DFT results

| formula | symmetry | system | method | remark | substitution energy [eV] |
|---|---|---|---|---|---|
| intermetallic YNi$_3$ | C2/m, No. 12 | lutetium dopant on an yttrium site (16-fold site), on 1 of 9 sublattice sites | PET-OMat-S (machine-learned potential) | - | -0.3 |
| SbS$_2$ | - | bismuth dopant on a sulfur site (next to 1 Sb) in a sheet, on 1 of 20 sublattice sites | hybrid DFT (HSE06) | doubtful: the cells may differ in a second way, such as a distortion that only some of them made, so their differences needn't come from the stated change | 1.5 |
| magnesium zinc tungsten oxide MgZn$_3$W$_4$O$_{16}$ | P2, No. 3 | selenium dopant on an oxygen site (site 8 of 8), on 1 of 32 sublattice sites | TM | doubtful: it includes the strain energy of another functional's geometry | 4.6 |
| AuCuZn2 | Pmmn | Mn substituting for Cu, 1 in 8 | vdW-DF-C09 | doubtful: it includes the strain energy of another functional's geometry | 0.6 |
| Li2CuAs | P-3m1 | Cd substituting for Li, 1 in 36 | DFT (LDA) | doubtful: it includes the strain energy of another functional's geometry | 1.8 |
| geikielite (magnesium metatitanate) | - | gallium dopant on a magnesium site, on 1 of 8 sublattice sites | hybrid DFT (HSE06) | doubtful: it includes the strain energy of another functional's geometry | 3.9 |
| MnP-type platinum silicide | - | magnesium dopant on a platinum site, on 1 of 16 sublattice sites | PET-OMat-S (machine-learned potential) | - | 1.7 |
| tantalum tetratelluride (TaTe$_4$) | Cccm, No. 66 | cobalt dopant on a tantalum site, on 1 of 8 sublattice sites | MACE-MPA-0 (machine-learned potential) | doubtful | 2.4 |
| Ga$_5$AlAs$_4$Sb$_2$ | P3m1, No. 156 | tellurium dopant on an antimony site (next to 4 Ga), on 1 of 8 sublattice sites | rev-vdW-DF2 | doubtful: it includes the strain energy of another functional's geometry | -0.3 |
| B8 magnesium telluride | - | chlorine dopant on a tellurium site, on 1 of 36 sublattice sites | DFT (PBEsol) | - | -0.4 |
| calcium nickel fluoride CaNiF$_6$ | R$\bar{3}$, No. 148 | chlorine dopant on a fluorine site, on 1 of 24 sublattice sites | hybrid DFT (HSE06) | - | 2.0 |
| silver zinc phosphate (AgZnPO$_4$) | I$\bar{4}$, No. 82 | antimony dopant on a phosphorus site, on 1 of 5 sublattice sites | AM05 | doubtful: it includes the strain energy of another functional's geometry | 4.9 |
| intermetallic Ta$_3$RhCo$_8$ | P2/m, No. 10 | zirconium dopant on a tantalum site (next to 10 Co and 2 Rh), on 1 of 6 sublattice sites | DFT (PBEsol) | - | 0.2 |
| intermetallic Ti$_3$Pt | Pm$\bar{3}$n, No. 223 | silver dopant on a titanium site, on 1 of 24 sublattice sites | DFT (r2SCAN) | - | 1.0 |
| intermetallic Ba$_2$Au$_4$ZnGa$_3$ | C222, No. 21 | aluminum dopant on a gallium site (4-fold site), on 1 of 9 sublattice sites | DFT (r2SCAN) | - | 0.0 |
| AgBi$_2$O$_3$F | P2$_1$/m, No. 11 | lead dopant on a silver site, on 1 of 4 sublattice sites | r2SCAN+rVV10 | - | 0.0 |